VNb3N4 (P-6m2, hexagonal); DFT-PBE (remark: doubtful: it includes the strain energy of another functional's geometry); ΔEf: -1.27 eV per atom
GaScYN3 (P3m1, trigonal); DFT (LDA) (remark: doubtful: it includes the strain energy of another functional's geometry); ΔEf: -1.56 eV per atom
BeCdSSe (R3m, rhombohedral); MS2; ΔEf: -0.75 eV per atom
rock salt SrS (Fm-3m, cubic); DFT-PBEsol; ΔEf: -2.19 eV per atom; vs experiment: formation enthalpy -2.344 eV/atom (NaCl type)